{"compound": "monoclinic CaNbF6", "space_group": "#12", "method": "r²SCAN", "phonon cutoff frequency [cm^-1]": 650, "ωLO,max at Γ [cm^-1]": 650, "arithmetic mean of the phonon frequencies [cm^-1]": 240, "Debye characteristic temperature from the first moment of the phonon spectrum [K]": 461, "width of the largest phonon bandgap [cm^-1]": 13, "vibrational zero-point energy [meV per atom]": 44.7}
{"compound": "orthorhombic BaBe2(BO3)2", "space_group": "#70", "method": "r²SCAN", "phonon cutoff frequency [cm^-1]": 1459, "ωLO,max at Γ [cm^-1]": 1459, "arithmetic mean of the phonon frequencies [cm^-1]": 586, "Debye characteristic temperature from the first moment of the phonon spectrum [K]": 1125, "width of the largest phonon bandgap [cm^-1]": 199, "vibrational zero-point energy [meV per atom]": 109.0}
{"compound": "LiNiAsO4", "space_group": "Pnma", "method": "r2SCAN+U", "phonon cutoff frequency [cm^-1]": 902, "ωLO,max at Γ [cm^-1]": 902, "arithmetic mean of the phonon frequencies [cm^-1]": 393, "Debye characteristic temperature from the first moment of the phonon spectrum [K]": 755, "width of the largest phonon bandgap [cm^-1]": 198, "vibrational zero-point energy [meV per atom]": 73.2}
{"compound": "cubic InGa3Sb4", "space_group": "#215", "method": "r2SCAN+rVV10", "remark": "may be too low, without LO-TO splitting", "phonon cutoff frequency [cm^-1]": 221}